First-principles data

compound & symmetry & case & theory & remark & surface energy σ [J m⁻²] \\
\hline
(110) MoRh$_3$Al$_2$ surface & No. 123 & film thickness 8.1 Å & WC & doubtful: it includes the strain energy of another functional's geometry & 2.35 \\
(001) TlZnCl$_3$ surface & No. 12 & film thickness 4.9 Å & PET-MAD-S 1.6 (machine-learned potential) & - & 0.07 \\
(11$\bar{2}$0) CdZn$_3$S$_4$ surface & No. 160 & film thickness 3.9 Å & LDA & doubtful: it includes the strain energy of another functional's geometry & 0.45 \\
Pt3Cu2 & P-3m1 & (10-10) surface, 7.0 Å film & LDA & doubtful: it includes the strain energy of another functional's geometry & 2.74 \\
(100) Al$_3$B$_2$As$_5$ surface & No. 44 & film thickness 5.6 Å & r²SCAN+D3(BJ)+SOC & doubtful: it includes the strain energy of another functional's geometry & 1.05 \\
CoPtNi2Si5 & P3m1 & (11-20) surface, 3.7 Å film & r²SCAN+rVV10 & - & 1.65 \\
(010) Tl$_5$Cl$_3$Br$_2$ surface & No. 12 & film thickness 8.8 Å & PET-OMat-S (machine-learned potential) & - & 0.11 \\
BaCuAs & I41md & (100) surface, 8.8 Å film & r²SCAN+D3(BJ)+SOC & doubtful: it includes the strain energy of another functional's geometry & 1.04 \\
(11$\bar{2}$0) Cs$_2$Rb$_2$HgBi$_2$ surface & No. 166 & film thickness 6.4 Å & HSE06 & - & 0.16 \\
Sr2SnSb2 & P4/mbm & (100) surface, 4.1 Å film & HSE06 & doubtful: it includes the strain energy of another functional's geometry & 0.56 \\
MnPdS2 & R-3m & (10-10) surface, 4.5 Å film & MACE-MPA-0 (machine-learned potential) & - & 0.75 \\
(100) LiRuO$_3$ surface & No. 62 & film thickness 10.3 Å & r2SCAN & - & 1.08 \\
MgTaRh2 & P4/mmm & (110) surface, 6.4 Å film & PBEsol+SOC & - & 2.04 \\
(110) Ir$_4$Rh$_5$ surface & No. 139 & film thickness 11.4 Å & HSE06 & doubtful: it includes the strain energy of another functional's geometry & 3.24 \\
(100) In$_2$Al$_3$Sb$_5$ surface & No. 44 & film thickness 8.9 Å & PBEsol & - & 0.54 \\
BeTlCl3 & C2/m & (110) surface, 6.8 Å film & r2SCAN & - & 0.14 \\
(100) U$_2$Ir$_2$Sn surface & No. 127 & film thickness 11.4 Å & r2SCAN & doubtful & 1.60 \\
Ba3Mg2 & P4/mmm & (101) surface, 4.2 Å film & HSE06 & doubtful: it includes the strain energy of another functional's geometry & 0.46 \\
(100) Pd$_5$Ag$_2$ surface & No. 15 & film thickness 12.3 Å & EAM (force field) & - & 1.91 \\
Au6InSn3 & Cmc21 & (110) surface, 13.9 Å film & optPBE-vdW & doubtful: it includes the strain energy of another functional's geometry & 0.41 \\
(001) Sn$_2$HgBi$_2$ surface & No. 2 & film thickness 11.5 Å & r2SCAN & doubtful: it includes the strain energy of another functional's geometry & 0.45 \\
MgIr8 & I4/mmm & (100) surface, 8.2 Å film & SevenNet-0 (machine-learned potential) & - & 3.15 \\
(10$\bar{1}$0) InGaO$_2$ surface & No. 166 & film thickness 3.5 Å & MACE-MPA-0+D3(BJ) (machine-learned potential) & - & 1.09 \\
(11$\bar{2}$0) Hf$_2$GeN surface & No. 194 & film thickness 4.8 Å & PET-MAD-S 1.6 (machine-learned potential) & - & 1.95 \\
(001) PdAu$_2$Cu$_2$Zn$_2$ surface & No. 12 & film thickness 18.8 Å & PET-OMAD-S (machine-learned potential) & - & 1.54 \\
(100) RhPt$_2$Cu$_8$ surface & No. 12 & film thickness 12.7 Å & r²SCAN+rVV10 & doubtful: it includes the strain energy of another functional's geometry & 2.48 \\
(110) rock-salt ZnO surface & No. 225 & film thickness 6.0 Å & PBEsol & - & 1.54 \\
(11$\bar{2}$0) BaNiGe$_2$ surface & No. 166 & film thickness 8.1 Å & HSE06 & doubtful: it includes the strain energy of another functional's geometry & 0.71 \\
(001) K$_4$InBr$_5$ surface & No. 87 & film thickness 13.1 Å & r²SCAN+D4 & - & 0.15 \\
alpha-Sr2VO4 & I4/mmm & (100) surface, 9.4 Å film & r²SCAN+rVV10 & doubtful: it includes the strain energy of another functional's geometry & 1.36 \\
(110) Mg$_2$ZrRh surface & No. 99 & film thickness 9.2 Å & r2SCAN & - & 1.25 \\
(001) ScHf$_4$N$_4$ surface & No. 87 & film thickness 6.7 Å & r²SCAN+D3(BJ)-ATM+SOC & doubtful: it includes the strain energy of another functional's geometry & 1.85 \\